Al₂ScYN₄(112̄0) [R3m, rhombohedral], 6.2 Å film by r2SCAN -> ionization potential 3.91 eV
OsRuSrO₆(112̄0) [P312, trigonal], 7.9 Å film by PBEsol -> ionization potential 4.95 eV
SnCdSCl₂ [Cmcm, orthorhombic], free-standing 2D crystal, 2 layers by LDA -> ionization potential 5.88 eV
NaO(110) [Cmce, orthorhombic], 6.4 Å film by TASK -> ionization potential 2.94 eV
TiMnF₆(001) [Fm3̄m, cubic], 11.9 Å film by r2SCAN+rVV10 -> ionization potential 6.62 eV
tolbachite (CuCl₂), free-standing 2D crystal, 3 layers by LDA -> ionization potential 6.85 eV
Ga₅P₂Sb₃(100) [Imm2, orthorhombic], 4.1 Å film by HSE06 -> ionization potential 5.52 eV
RbSb2Se4 [P-1], (001) surface, 9.3 Å film by optPBE-vdW -> ionization potential 5.25 eV
Al₃In₂P₃As₂(100) [Imm2, orthorhombic], 8.1 Å film by EV93 -> ionization potential 5.09 eV
Li2GeF6 [P42/mnm], (101) surface, 8.1 Å film by PBEsol -> ionization potential 8.89 eV
Ge3SSeTe [Cm], (010) surface, 5.9 Å film by r2SCAN+rVV10 -> ionization potential 4.87 eV
BaSrSi [F-43m], (110) surface, 5.5 Å film by N12-SX -> ionization potential 2.33 eV
β-Co2As2O7 [C2/m], (110) surface, 9.9 Å film by HSE06 (remark: doubtful: the cells may differ in a second way, such as a distortion that only some of them made, so their differences needn't come from the stated change) -> ionization potential 7.95 eV
MoSeTe [Imm2, orthorhombic], free-standing 2D crystal, 2 layers by HSE06 -> ionization potential 5.33 eV
ZnMgS₂(112̄0) [P3m1, trigonal], 5.8 Å film by mBEEF -> ionization potential 6.68 eV
Bi₂Sb₂S₃Te₃ [Pm, monoclinic], free-standing 2D crystal, 2 layers by r2SCAN+D3(BJ)+SOC -> ionization potential 5.21 eV
CaBaTe₄(100) [P4/nbm, tetragonal], 3.4 Å film by PBEsol -> ionization potential 4.55 eV
Sr2AgBi [Fm-3m], (110) surface, 11.2 Å film by TM -> ionization potential 2.96 eV
AgLaCaTe₃(010) [P2₁/m, monoclinic], 10.8 Å film by TASK -> ionization potential 4.80 eV
Si₃C₂Ge(100) [Pmn2₁, orthorhombic], 9.3 Å film by PBEsol -> ionization potential 4.98 eV
Sn₄MgTe₅(112̄0) [R3̄m, rhombohedral], 8.8 Å film by HSE03 -> ionization potential 5.01 eV
HfGeO4 [P4/nbm], (100) surface, 10.2 Å film by HSE06 -> ionization potential 8.62 eV
TlBaAs(112̄0) [P3m1, trigonal], 9.2 Å film by MGGAC -> ionization potential 3.58 eV
CdSnZn2Te4 [I-4], (100) surface, 13.0 Å film by HISS+SOC (remark: doubtful: the cells may differ in a second way, such as a distortion that only some of them made, so their differences needn't come from the stated change) -> ionization potential 5.50 eV
Pd₂Se₃, point defect Se_Pd⁰ in a sheet, 20-atom cell by HSE06 -> ionization potential 5.30 eV
Zn5S2SeTe2 [R3m], (11-20) surface, 8.1 Å film by HSE06 -> ionization potential 6.03 eV
Ba₂CdAsBi(110) [Cmc2₁, orthorhombic], 4.6 Å film by HISS -> ionization potential 3.16 eV
MoZnF₆(112̄0) [R3̄, rhombohedral], 10.4 Å film by r2SCAN -> ionization potential 6.16 eV
ZnSiO₃(010) [Pnc2, orthorhombic], 7.2 Å film by PBEsol -> ionization potential 6.76 eV
Hf₃S₂Se₃Te [Cm, monoclinic], free-standing 2D crystal, 2 layers by optB86b-vdW -> ionization potential 5.19 eV
SnCsS₃, film with its surfaces parallel to the (110) planes, about 7 Å thick, with O for the outermost S by r2SCAN -> ionization potential 4.85 eV
PbMgF₆(112̄0) [R3̄, rhombohedral], 10.6 Å film by r2SCAN+SOC -> ionization potential 9.68 eV